According to SevenNet-l3i5 (machine-learned potential), Ta substituting for Sr in Sr2Pd3 [C2/c] (1 in 12) has a substitution energy of 2.52 eV.
At the DFT-r2SCAN level, a titanium-on-niobium substitution (TiNb) (site 2 of 2) in MgGeNb2O8 [#8] (1 in every 8 substituted) shows a unit-cell edge length a of 12.45 Å, a length of lattice vector b of 3.806 Å, a c of 6.590 Å, an average nearest-neighbor distance at the 6-coordinate dopant site of 2.011 Å and a ΔV/V (per-atom volumes) of -0.388 %.